substitutional Al_Hf in the TiN(001)-electrode/a-HfO2/TiN(001)-electrode stack, distance 3.2 Å to the electrode's outer plane (interface 1), inside amorphous HfO2, coordinated by 1 N + 5 O, areal density 8.6×10¹³ cm⁻² by hybrid DFT (HSE06) (remark: one site in one model; the defect moves or rebonds away from this site; includes a wider rearrangement of the stack; a hybrid's energy for a metal is a doubtful reference; not checked against measurements) => ΔE_f at the electrode E_F, fcc Al and hcp Hf as chemical-potential references 1.10 eV
B_i in an Ru(0001)/a-Al2O3/Ru(0001) stack, d = 1.5 Å from the electrode's outermost plane, interface 1, 10.5×10¹³ cm^-2 by LAK (remark: one site in one model; not checked against measurements) => formation energy at the electrode's Fermi level (against α-rhombohedral B) -0.67 eV